As diffusion along the coincidence interface of Rh(111) with Ti-terminated TiN(111), matched at 16:13 surface cells, rotated by 13.9°, TiN strained by -0.4% and -0.4% | RPBE (remark: the same calculation in r2SCAN missed its lab check; an idealized interface) | As_Rh–V_Rh pair migration barrier along [-101]: 1.45 eV | As_Rh–V_Rh pair migration barrier along [1-21]: 1.45 eV